DFT results

CCSD(T)//ωB97X-D3(BJ) predicts that gaseous Ir(NH2) (name: amidoiridium) (remark: not checked against measurements; spin-contaminated) has a vertical electron affinity of 0.95 eV. HSE06-D3(BJ) on r2SCAN+rVV10 geometries predicts that an antiparallel bilayer of HfS2 on ZrS2 in AbC CbA stacking (sites lettered from the bottom, anions in capitals, strained to a common lattice) (remark: not checked against measurements; sensitive to the layer spacing, which this method didn't relax) has a total energy relative to the AbC AcB stacking of 98.17 meV per unit cell. transition-state theory on HSE06-D3(BJ)//r2SCAN+rVV10 predicts that the reaction N-H* + EtI → N-C2H5* + HI (EtI = iodoethane) on amorphous Si3N4 with 4.3 NH2 and 4.3 NH per nm² (1.16 nm² cell, gas at 10 Pa) (remark: r2SCAN+rVV10 missed its lab check on sticking probabilities; its edge-sharing tetrahedra may be unusually reactive; one patch of a glass that a learned potential made; the slab has a lower form) has an Arrhenius activation energy of the surface reaction starting from the adsorbed state at 250 °C of 1.39 eV, a log k (base 10, k in s⁻¹) for the surface reaction from the adsorbed state at 250 °C of -0.6 and a log10 of the probability of reaction per gas-surface collision at 250 °C of -11.2. HSE06-D3//r2SCAN+rVV10 gives SiMe4 adsorbed on dried amorphous SiO2, with strained, exposed Si and 1.4 free OH per nm² (coverage 0.69 per nm², intact) (remark: the same calculation in r2SCAN+rVV10 missed its lab check; one small patch, and a learned potential made the glass; the surface is metastable, as it has a lower form) an energy of adsorption, negative when adsorption is favorable of -0.59 eV. optB88-vdW//rev-vdW-DF2 predicts that Mo(OH) adsorbed on tetragonal MoSi₂(110) with mixed Mo/Si termination (remark: the same calculation in rev-vdW-DF2 missed its lab check) has a formation energy, ΔE_form, using solid Mo, H₂O gas and H₂ gas as references of 0.26 eV. ωB97X-D3(BJ) gives gaseous CF3CH2CHF2⁺ (doublet, cation of: 1,1,1,3,3-pentafluoropropane) (remark: the ion is at best metastable) a zero-point energy of 1.714 eV. LAK + defect scattering theory gives Mo vacancy in Al5Mo in R-3c (remark: not checked against measurements) an average residual resistivity per at.% over crystal directions, dilute limit of 89.4 μΩ cm per at.%. r2SCAN-D4/SMD//B3LYP-D4 with no outer waters predicts that the aqueous conversion of [Ge(HPO4)(OH)4]²⁻ (trigonal bipyramidal, singlet, ligand bound by 1 phosphoryl O, protonated at phosphoryl O) to [Ge(PO4)(OH)3]²⁻ (trigonal bipyramidal, singlet, ligand bound by 2 phosphoryl O) (balanced by liquid water; ligand, in any protonation state: phosphate) (remark: not checked against measurements) has a ΔG° at 25 °C of 10.9 kJ mol⁻¹. ωB97M-V/SMD//B3LYP-D4 predicts that the aqueous cleavage of the Si-O bond of Si(C(CH3)3)(OH)2-OSiH3 (a cluster model of a low-k film or a silane's monolayer) by OH⁻ (3 further explicit waters, etchant at 1 mol/L, associative path) (remark: this method missed its lab check) has a largest free energy barrier at 25 °C measured from the reactants or any preceding minimum of 74.2 kJ mol⁻¹, a log10 of the per-bond transition state theory rate in s⁻¹ at 25 °C in 1 M etchant of -0.2 and a per-bond log_10(k_TST/L mol⁻¹ s⁻¹) at 25 °C in the dilute limit of 2.1. PBEsol gives the band of the O-H stretch of weakly hydrogen-bonded OH bonded to Al (the higher in wavenumber of 2 such; one mode per cell) on AlN(0001) with three OH and one H₂O per four surface Al atoms (one adsorbate on each) (1.0 nm² cell) (remark: not checked against measurements; the slab has an unscreened polarization field) an absolute IR intensity A per cell (E-field perpendicular to the surface) of 7.3 km/mol. RPBE//r2SCAN+rVV10 predicts that the reaction 1/2 H2(g) → H(surface) on rearranged form of bare β-Ga2O3(010), after adsorbing 20.4 H per nm² (1.37 nm² cell) (remark: not checked against measurements; a rebuilt layer, which a real surface needn't reach) has a mean differential reaction energy over the range from zero to this coverage of -0.07 eV and a coverage-averaged reaction energy, 14.6 nm⁻² → this coverage of 0.26 eV. r2SCAN predicts that C impurity at the fcc-Cu Σ13(431)[1̄11] STGB (one solute atom per 0.98 nm²) (remark: not checked against measurements) has a free-surface segregation energy, ΔE_seg^FS, relative to interstitial solute in bulk Cu, for the lowest-energy site on either fracture surface (negative = segregation favored) of -0.71 eV.